NaCuO in I4/mmm / GGA-PBE / magnetic moment: 0.00 μB per atom
Zr2Ti3ZnSb3 in P63/mcm / GGA-PBE / magnetic moment: 0.00 μB per atom